Simulation summary

* hexagonal Hf in P6$_3$/mmc, fluorine hopping between interstitial positions, in the fastest direction, nearly isotropic: r2SCAN + harmonic transition-state theory (remark: not checked against measurements) log10 of the diffusion coefficient in m²/s at 100 °C -26.3, log10 of the diffusion coefficient in m²/s at 400 °C -17.5, log10 of the diffusion coefficient in m²/s at 800 °C -13.4, activation energy for diffusion from the Arrhenius slope at 400 °C 1.47 eV, log₁₀ of the diffusivity prefactor in m²/s at 400 °C -6.5
* o-HfO$_2$ in Pca2$_1$, titanium incorporated on the hafnium sublattice, charge +2, spin 1, about C1 symmetry, nucleus: Hf with 7 O at 2.10 to 2.22 Å, 3.26 Å from the atom with the most spin: r2SCAN on HSE06 geometries (remark: hardly checked against measurements for such a metal; a lower, rearranged state exists; the electron may be partly the host's own; the isotropic part lacks core polarization) isotropic component of the ¹⁷⁷Hf hyperfine tensor -7.22 MHz, ¹⁷⁷Hf anisotropic hyperfine parameter b (A∥ = a + 2b) -0.28 MHz
* amorphous ternary oxide containing indium and gallium in a mole ratio of 1 to 2, O atom (bonded to 2 In and 2 Ga; 3.22 Å from the defect) at an O vacancy (charge 0; the missing O was bonded to 3 Ga; nearest metals Ga at 1.5 Å, In at 2.2 Å, Ga at 2.8 Å, Ga at 2.9 Å and Ga at 3.4 Å): HSE06 on r2SCAN geometries (remark: such values missed their lab check; a learned potential made the glass) NQCC C_Q for ¹⁷O 1.72 MHz
* CO$_2$/wz-ZnO(10$\bar{1}$0) (clean), coverage 0.75 per nm², intact: r2SCAN+rVV10 net charge of the adsorbed species by Bader partitioning -0.17 e, adsorption-induced vacuum level shift 0.40 eV
* orthorhombic Si$_2$CN$_4$ in Aea2, strontium incorporated on the silicon sublattice, with the pure elements as reservoirs: rev-vdW-DF2 with HSE06 band edges (remark: not converged with the cell's size; not checked against measurements) energy of defect formation with the Fermi level at the gap centre 1.75 eV, most stable charge state with the Fermi level at midgap -2 e
* Si-Si bond of the SiGe cluster model SiF$_3$-Si(GeH$_3$)$_3$ undergoing oxidation by HO$_2$⁻ in aqueous solution, 3 further explicit waters, etchant at 1 mol/L, an alternative to the lowest path found, multistep oxidation: LC-ωPBE-D3(BJ)/SMD//B3LYP-D4 (remark: this method missed its lab check; rough, as a constrained structure stands in for a saddle) ΔG‡(25 °C, largest rise from reactants or any earlier minimum) 65.0 kJ/mol
* diamond cubic Si in Fd-3m, Au on Si's site next to interstitial Li, net spin 1 μB at charge -1 and 0 μB at charge -2: HSE06 charge-state transition level (-1/-2) referenced to the VBM 1.12 eV, charge-state transition level (-1/-2) under the CBM 0.02 eV
* Ge(100)-2×1 with the dangling bond of every dimer atom saturated by one H, etch step (*Ge)Ge(OH)3 + H2O(g) + NH3(g) → *GeH + Ge(OH)4(g) + NH3(g) (H2O breaking the last Ge-Ge back bond, with NH3 as the proton's relay; once the site has reacted with 2 H2O), 1.28 nm² cell: HSE06-D3(BJ)//r2SCAN+rVV10 (remark: not checked against measurements; may include the relief of strain in an etched pit) energy of reaction for infinitely separated reactants and products 0.39 eV, ΔE (separated reactants → adsorbed products) -0.31 eV, energy to remove the two co-adsorbed product molecules to the gas phase 0.70 eV
* Ni in Fm-3m, free-standing 0.87 nm diameter [110] nanowire, 14 atoms per repeat: RPBE on rescaled PBEsol geometries (remark: this method missed its lab check on elements' work functions) work function Φ 4.47 eV
* gaseous SiF3(OAc), name: (acetato)trifluorosilane: CCSD(T)//ωB97X-D3(BJ) (remark: not checked against measurements) VIE 11.51 eV, IP_ad 10.85 eV, EA_adiab 0.32 eV, vertical photodetachment energy of the anion 2.33 eV
* surface SiH$_3$N(CH$_3$)$_2$ splitting into N(CH$_3$)$_2$ and SiH$_3$, all adsorbed, on Co/Si-terminated CoSi(100) precovered with 1.3 iPr-amd per nm², 1.56 nm² cell, iPr-amd: N,N'-diisopropylacetamidinate: harmonic transition-state theory on rev-vdW-DF2 (remark: this method missed its lab check on clean surfaces' barriers; it may split as it lands; the program warned about an electronic state; only an estimate, as no saddle converged; may be too fast, as any rise to the separated fragments isn't counted) lg(k$_{fwd}$/s⁻¹) at 200 °C 1.7, lg(k$_{fwd}$/s⁻¹) at 300 °C 3.7, lg(k$_{fwd}$/s⁻¹) at 400 °C 5.1
* amorphous multicomponent oxide with In, Ga and Zn cations in a mole ratio of 2:1:2, O atom (bonded to 3 In and 1 Zn; 3.17 Å from the defect) at an O vacancy (charge +2; the missing O was bonded to 2 In and 1 Zn; nearest metals In at 2.2 Å, In at 2.3 Å, Zn at 2.5 Å, Zn at 2.9 Å and Ga at 3.5 Å): LAK on r2SCAN geometries (remark: such values missed their lab check; a learned potential made the glass) NQCC C_Q for ¹⁷O 2.23 MHz